* hexagonal BeN2W(10-11) surface (P6_3mc): r²SCAN+rVV10 (remark: may be polar) surface energy 3.0 J/m²
* HgIn2O4 (Fd-3m), carriers: holes: hybrid DFT (HSE06) hole mass mh along the lowest-mass direction with the HSE06 hybrid functional 4.57 mₑ, maximum effective mass of holes over all directions with the HSE06 hybrid functional 4.57 mₑ, assured hole density-of-states effective mass (HSE06) 9.46 mₑ, p-type Fermi surface complexity factor calculated with the HSE06 hybrid functional 4.0, assured valence-band Fermi surface complexity factor Nv*K* from HSE06 3.7, minimum vertical separation between the two highest valence bands near the VBM (HSE06) 0.00 eV
* Pb3As4O9 (R3): hybrid DFT (HSE06) calculated lowest direct bandgap 3.94 eV, ρ_calc 4.95 g/cm3
* orthorhombic Au3Mg2MnSb3 (Imm2): DFT (r2SCAN) ρ_calc 8.71 g/cm3, decomposition energy (negative if stable) 13 meV atom⁻¹, cohesive energy 3.11 eV/atom, density of states at the Fermi level 0.11 per eV per atom